Calculated properties

amorphous SiO2 with 4.1×10¹⁴ OH/cm², reaction O-H* + CoCp(CO)2 → O-Co(CO)2* + CpH (CoCp(CO)2 = dicarbonyl(cyclopentadienyl)cobalt) at a full inhibitor layer of acetic acid (bound by AcOH + OH* → C2H3O2* + H2O; 3.4 per nm²), less one molecule per cell,, surface cell area 1.45 nm², p = 10 Pa; transition-state theory on optB88-vdW//r²SCAN+rVV10 (remark: not checked against measurements; one patch of a glass that a learned potential made; the slab has a lower form; with estimated vibrations); lg(r_net / s⁻¹) per site, competing pathways excluded, T = 150 °C: -14.3; lg(r_net / s⁻¹) per site, competing pathways excluded, T = 250 °C: -11.7; lg(r_net / s⁻¹) per site, competing pathways excluded, T = 350 °C: -9.8
hydroxylated monoclinic ZrO2(-111), with 4.5 bridging OH per nm², carrying the product of Mo(PhEt)2 → Mo(PhEt)* + PhEt, H2 adsorbed, simulation cell cross-section 1.33 nm²; transition-state theory on rev-vdW-DF2//r²SCAN+rVV10 (remark: not checked against measurements; the precursor's own reaction is doubtful); Arrhenius E_des for intact molecular desorption at 250 °C: 0.11 eV; log10 of the molecular desorption rate constant in s⁻¹ at 150 °C: 12.6; log10 of the molecular desorption rate constant in s⁻¹ at 250 °C: 12.9; log10 of the molecular desorption rate constant in s⁻¹ at 350 °C: 13.0; log10 of the molecular desorption rate constant in s⁻¹ at 450 °C: 13.1
distorted bare cubic TaN(100) surface, H2O adsorbed on a full inhibitor layer of butylphosphonic acid (bound by BuPO3H2 → PC4H10O3* + ½ H2; 5.2 per nm²), simulation cell cross-section 1.54 nm²; RPBE//r²SCAN+rVV10 (remark: r2SCAN+rVV10 missed its lab check on layers' densities and losses; the ideal slab's distortion is peculiar to this cell; the reference surface relaxed to a lower form); energy of molecular adsorption, with negative values meaning bound: 0.11 eV
bare Cu(111), reaction HfCl4 → HfCl3* + Cl* at a full inhibitor layer of butanoic acid (bound by nPrCOOH → C4H7O2* + ½ H2; 6.1 per nm²), less one molecule per cell,, 1.48 nm² cell; r²SCAN+rVV10 (remark: the inhibitors move aside, over an unknown barrier); Hf–Cl distance between the reacting atoms in the transition state: 3.08 angstrom; Hf–Cu distance between the reacting atoms in the transition state: 2.99 angstrom; Cl–Cu distance between the reacting atoms in the transition state: 2.31 angstrom
pristine TiN(100), reaction [C5H8N]* + Ru(tmm)(CO)3 → [C5H8N]Ru(tmm)(CO)2* + CO (Ru(tmm)(CO)3 = tricarbonyl(trimethylenemethane)ruthenium) at a full inhibitor layer of pentanenitrile (bound by BuCN → C5H8N* + ½ H2; 2.8 per nm²), simulation cell cross-section 1.78 nm²; r²SCAN+rVV10 (remark: not checked against measurements; its electronic state is in doubt); surface reaction barrier starting from the adsorbed state: 1.89 eV
amorphous HfO2 with 6.7×10¹⁴ OH/cm², reaction [C4H9S]* + ZrCp(NMe2)3 → NMe2* + [C4H9S]Zr(C5H5)(NMe2)2 (ZrCp(NMe2)3 = (cyclopentadienyl)tris(dimethylamido)zirconium) at a full inhibitor layer of butanethiol (bound by BuSH + OH* → C4H9S* + H2O; 3.3 per nm²), less one molecule per cell,, simulation cell cross-section 1.19 nm²; optB88-vdW//r²SCAN+rVV10 (remark: not checked against measurements; in the adsorbed product the ligand only bridges to the surface; one patch of a glass that a learned potential made); E(adsorbed products) − E(separated reactants): -0.62 eV
bare Mo(110), bis(cyclopentadienyl)cobalt adsorbed, 1.12 nm² cell; transition-state theory on optB88-vdW//r²SCAN+rVV10 (remark: not checked against measurements; crowded by its periodic images; the adsorbed molecule has a nearly broken bond); Arrhenius E_des for intact molecular desorption at 250 °C: 4.13 eV; log10 of the molecular desorption rate constant in s⁻¹ at 150 °C: -29.1; log10 of the molecular desorption rate constant in s⁻¹ at 250 °C: -19.6; log10 of the molecular desorption rate constant in s⁻¹ at 350 °C: -13.3; log10 of the molecular desorption rate constant in s⁻¹ at 450 °C: -8.7
bare W(110) surface, TaCl5 adsorbed on a full inhibitor layer of aniline (bound by aniline → C6H6N* + ½ H2; 2.7 per nm²), less one molecule per cell,, simulation cell cross-section 1.48 nm²; r²SCAN+rVV10; shortest Cl–W distance between the molecule and the surface (Cl in the molecule, W in the surface): 2.51 angstrom; shortest Ta–W distance between the molecule and the surface (Ta in the molecule, W in the surface): 2.72 angstrom; precursor Ta height relative to the top of the undisturbed layer (highest heavy atom): 0.1 angstrom; q_Bader of the adsorbed molecule: -1.49 e
bare Ru(10-10) surface, reaction Ru(EtCp)2 → C14H17Ru* + H* (by C-H scission; Ru(EtCp)2 = bis(ethylcyclopentadienyl)ruthenium) at a full inhibitor layer of (dimethylamino)trimethylsilane (bound by SiMe3(NMe2) → SiC5H14N* + ½ H2; 2.2 per nm²), simulation cell cross-section 0.92 nm²; r²SCAN+rVV10 (remark: r2SCAN+rVV10's magnetism here may be an artefact); qB(reacting C, TS) from Bader charge analysis: -0.17 e; qB(reacting H, TS) from Bader charge analysis: -0.06 e
amorphous Al2O3 with 7.2 F per nm², reaction MoCl5 → MoCl4* + Cl*, 1.11 nm² cell; r²SCAN+rVV10 (remark: this method missed its lab check on barriers; includes a rearrangement of the surface; one patch of a glass that a learned potential made; the adsorbed molecule has a nearly broken bond; the saddle may be that of another motion; the slab has a lower form); surface reaction barrier starting from the adsorbed state: 1.29 eV
amorphous WO3 slab with a surface OH density of 4.1 per nm², modeling the native oxide on tungsten, reaction [C2H3O2]* + MoCl5 → Cl* + [C2H3O2]MoCl4 at a full inhibitor layer of acetic acid (bound by AcOH + OH* → C2H3O2* + H2O; 3.4 per nm²), less one molecule per cell,, surface cell area 1.46 nm², p = 10 Pa; transition-state theory on HSE06-D3(BJ)//r²SCAN+rVV10 (remark: not checked against measurements; from a constrained structure, not a true saddle; one patch of a glass that a learned potential made; with estimated vibrations); lg(r_net / s⁻¹) per site, competing pathways excluded, T = 250 °C: -3.5; lg(r_net / s⁻¹) per site, competing pathways excluded, T = 400 °C: -2.9; lg(r_net / s⁻¹) per site, competing pathways excluded, T = 550 °C: -2.4
amorphous Si3N4 with 4.3 NH2 and 4.3 NH per nm², reaction N-H* + Hf(NMe2)4 → N-Hf(NMe2)3* + HNMe2 (Hf(NMe2)4 = tetrakis(dimethylamido)hafnium) at a full inhibitor layer of (3-aminopropyl)triethoxysilane (bound by APTES → SiC9H22NO3* + H*; 1.7 per nm²), less one molecule per cell,, 1.16 nm² cell, gas at 10 Pa; transition-state theory on rev-vdW-DF2//r²SCAN+rVV10 (remark: not checked against measurements; its edge-sharing tetrahedra may be unusually reactive; one patch of a glass that a learned potential made; the slab has a lower form; with estimated vibrations); kB T² d ln k/dT for the reaction from the adsorbed state at 250 °C: 0.26 eV; log10(k/s⁻¹) from the adsorbed state at 250 °C: 10.6; log10(k_−1/s⁻¹) for the reverse step at 250 °C: 10.7; log10 γ (γ = reaction probability per collision) at 250 °C: -8.1
disordered RuO2 layer on Ru(0001), with 3.8 OH per nm² (a model of ruthenium's native oxide), reaction Hf(NMe2)4 → C8H23HfN4* + H* (by C-H scission; Hf(NMe2)4 = tetrakis(dimethylamido)hafnium) at a full inhibitor layer of butanethiol (bound by BuSH + OH* → C4H9S* + H2O; 3.8 per nm²), less one molecule per cell,, 1.57 nm² cell; r²SCAN+rVV10 (remark: an unconfirmed saddle; one patch of a glass that a learned potential made; the reference layer relaxed to a lower form); qB(reacting Ru, TS) from Bader charge analysis: 1.58 e; qB(reacting O, TS) from Bader charge analysis: -0.94 e; qB(reacting C, TS) from Bader charge analysis: 0.31 e; qB(reacting H, TS) from Bader charge analysis: 0.39 e
Cu2O(100) with 5.6 bridging OH per nm² (a model of copper's native oxide), carrying the product of O-H* + Ru(acac)2(CO)2 → O-Ru(acac)(CO)2* + Hacac, H2 adsorbed, simulation cell cross-section 1.43 nm²; r²SCAN+rVV10 (remark: the precursor's own reaction is doubtful; the reference surface relaxed to a lower form); change in the cell's dipole moment on adsorption (positive if its positive end points outward): 0.20 e Å; zero-point correction to the adsorption energy, ΔE_ZPE: 0.17 eV; harmonic entropy change of adsorption, ΔS_ads(250 °C, 1 bar): -124 J/(mol K)
bare TiC(100) against amorphous SiO2 terminated by 4.1 OH per nm², initial uptake of tetrakis(ethylmethylamido)hafnium with no inhibitor, 10 Pa precursor partial pressure; transition-state theory on optB88-vdW//r²SCAN+rVV10 (no better than guessing on published processes) (remark: r2SCAN+rVV10 missed its lab check on sticking probabilities; first steps on ideal surfaces, not a film's selectivity; one patch of a glass that a learned potential made; the limits are for a further step that takes 1 s or no time; the slab has a lower form; this approach missed its lab check on selectivity; uptake on SiO2 may be too high; uptake on TiC(100) may be too high); log₁₀ of uptake rate on TiC(100) over SiO2 (lower limit, 250 °C): -2.0; log₁₀ of uptake rate on TiC(100) over SiO2 (lower limit, 350 °C): -5.1; upper limit of log10 of the uptake rate on TiC(100) over that on SiO2 at 250 °C: 0.0; upper limit of log10 of the uptake rate on TiC(100) over that on SiO2 at 350 °C: -0.1
amorphous MoO3 with 4.1 OH per nm² (a model of molybdenum's native oxide), (2,4-dimethylpentadienyl)(ethylcyclopentadienyl)ruthenium adsorbed, 1.46 nm² cell; transition-state theory on optB88-vdW//r²SCAN+rVV10 (remark: not checked against measurements; an electron probably moves on adsorption; its electronic state is in doubt; one patch of a glass that a learned potential made; the adsorbed molecule is an ion); Arrhenius E_des for intact molecular desorption at 250 °C: 1.65 eV; log10 of the molecular desorption rate constant in s⁻¹ at 150 °C: -2.2; log10 of the molecular desorption rate constant in s⁻¹ at 250 °C: 1.6; log10 of the molecular desorption rate constant in s⁻¹ at 350 °C: 4.1; log10 of the molecular desorption rate constant in s⁻¹ at 450 °C: 6.0
GaN(0001), with OH on three in four of the top Ga atoms and H2O on the rest, MoO2Cl2 adsorbed, 1.05 nm² cell, gas at 10 Pa; transition-state theory on r²SCAN+rVV10 (remark: not checked against measurements; includes a rearrangement of the surface; the polar slab has an unscreened field; the slab has a lower form); log10 of the fractional coverage of physisorbed or chemisorbed intact molecules in equilibrium with the gas at 250 °C, not counting reactions: -0.4
2×1 reconstruction of Si(100) with one NH2 and one H coadsorbed on each dimer and NH2 at the same end of every dimer in a row, reaction N-H* + MoCl5 → N-MoCl4* + HCl, simulation cell cross-section 1.18 nm²; HSE06-D3(BJ)//r²SCAN+rVV10 (remark: not checked against measurements; other bonds change too; the adsorbed by-product has given its proton to another atom); E(adsorbed products) − E(separated reactants): -2.19 eV
Ge(100)-(2×1) with H-Ge-Ge-H surface dimers (one H per dimer atom), reaction Ru(EtCp)2 → Ru(EtCp)* + EtCp* (with further changes of bonds; Ru(EtCp)2 = bis(ethylcyclopentadienyl)ruthenium), surface cell area 1.28 nm², p = 10 Pa; transition-state theory on HSE06-D3(BJ)//r²SCAN+rVV10 (remark: r2SCAN+rVV10 missed its lab check on sticking probabilities; a lower path may exist; other bonds change too; with estimated vibrations); lg(r_net / s⁻¹) per site, competing pathways excluded, T = 150 °C: -30.8; lg(r_net / s⁻¹) per site, competing pathways excluded, T = 250 °C: -24.8; lg(r_net / s⁻¹) per site, competing pathways excluded, T = 350 °C: -20.8; lg(r_net / s⁻¹) per site, competing pathways excluded, T = 450 °C: -17.8